Ba3SiO5 (tribarium silicate) (space group I4/mcm) (gap: G0W0, wavelength: 589, thickness: 500) was studied in r2SCAN with independent particles and G0W0's gap, where its difference in optical absorption threshold between polarizations equals 0.14 eV, its linear absorption coefficient at a wavelength of 589 nm equals 0.00 per μm, its high-frequency dielectric constant ε_∞ in the independent-particle approximation equals 3.26 and its Abbe's number equals 56.0. Within r2SCAN+rVV10 with independent particles and HSE06's gap, PbSn3O8 (space group Pmn2_1) (gap: HSE06, wavelength: 450, thickness: 500) is found to have a difference in optical absorption threshold between polarizations of 0.44 eV, a linear absorption coefficient at a wavelength of 450 nm of 5.58 per μm, a photovoltaic efficiency limit for an absorber thickness of 500 nm of 13.1 % and a high-frequency dielectric constant ε_∞ in the independent-particle approximation of 4.29.